Computed values

1. CaPt$_{4}$B in P6/mmm: r²SCAN C$_{abs}$/V of a small sphere in water (400–700 nm) 16 μm²/μm³, C$_{abs}$/V of a small sphere in water (700–1350 nm) 5.0 μm²/μm³
2. Ca$_{2}$MgRh$_{2}$ in Immm: r²SCAN NN Mg–Rh separation 2.64 Å, NN Ca–Rh separation 3.04 Å
3. Ba$_{2}$InF$_{8}$ in P$\bar{1}$: r²SCAN magnetic moment 0.1 μB/atom
4. LaCrGe$_{3}$ in P6$_{3}$/mmc: r²SCAN ε′(633 nm) 12, Im(ε) at 633 nm 28
5. RbAgCoCl$_{6}$ in C2: r²SCAN+U+rVV10 effective electron mass in the a direction 11 mₑ, electron effective mass along [010] 14 mₑ
6. CaReO$_{4}$ in Pbcn: r²SCAN CBM effective mass 2.90 mₑ
7. Ca2ZrO4 in Pbam: r²SCAN average atomic basin volume of calcium from Bader analysis 11.7 Å3, average atomic basin volume of zirconium from Bader analysis 10.2 Å3, average atomic basin volume of oxygen from Bader analysis 14.8 Å3
8. La$_{4}$MgCo in F$\bar{4}$3m: r²SCAN theoretical bandgap 0.0 eV
9. ZnInGaTe$_{2}$S$_{2}$ in P1: r²SCAN+rVV10 elastic modulus c$_{44}$ 34.6 GPa, elastic modulus c$_{55}$ 32.3 GPa, elastic modulus c$_{66}$ 26.3 GPa, elastic modulus c$_{14}$ -0.2 GPa, elastic modulus c$_{15}$ 0.4 GPa, elastic modulus c$_{16}$ 0.9 GPa
10. TiTaB3 in Cmcm: r²SCAN average atomic basin volume of titanium from Bader analysis 8.4 Å3, average atomic basin volume of tantalum from Bader analysis 12.8 Å3, average atomic basin volume of boron from Bader analysis 9.0 Å3
11. Mg$_{3}$PdIn$_{3}$Ge$_{2}$ in P$\bar{6}$2m: r²SCAN average atomic basin volume of magnesium from Bader analysis 7.2 Å3, average atomic basin volume of palladium from Bader analysis 26.5 Å3, average atomic basin volume of indium from Bader analysis 23.5 Å3, average atomic basin volume of germanium from Bader analysis 33.1 Å3
12. ScIn2CrO6 in R3: r²SCAN+U NN Cr–O separation 2.00 Å, NN Sc–O separation 2.05 Å, NN In–O separation 2.12 Å
13. Au$_{14}$InGe in Amm2: r²SCAN volume per atom 18 Å3/atom
14. RbHgF$_{4}$ in C2/c: HSE06 theoretical bandgap 2.3 eV
15. Ba$_{3}$In$_{2}$Si$_{2}$ in Immm: r²SCAN average atomic basin volume of barium from Bader analysis 31.7 Å3, average atomic basin volume of indium from Bader analysis 32.0 Å3, average atomic basin volume of silicon from Bader analysis 39.6 Å3
16. CsK2PuI6 in R3: r²SCAN+rVV10 shifted to the HSE06 gap index of refraction at 589 nm for light polarized perpendicular to the c-axis 1.75, c-axis refractive index at 589 nm 1.77